Calculated properties

According to GGA-PBEsol, Ti<sub>2</sub>AlC MAX phase has a unit-cell edge length a of 3.038 angstrom, a cell parameter along the c axis of 13.63 angstrom, a calculated density of 4.107 g cm⁻³ and a nearest-neighbor distance averaged over all atoms of 2.285 angstrom. As measured, it has a = 3.06, c = 13.62 Å (H phase, Cr2AlC type) and a density of 4.11 g/cm³.
At the optB86b-vdW level, NbVS<sub>2</sub>Se<sub>2</sub> in P-3m1, No. 164 (collinear AFM, moments changing sign from one (0001) plane to the next) shows a net spin moment of 0.00 Bohr magnetons per atom.
According to LDA, NbW<sub>3</sub>S<sub>7</sub>Se in P3m1, No. 156 (remark: doubtful: it includes the strain energy of another functional's geometry) has a heat of formation of -1.02 eV/atom.
At the WC level, BaLaPt in P4/nmm, No. 129 (remark: doubtful) shows an electronic density of states near the Fermi level (within about 0.2 eV) of 1.010 states/eV per atom.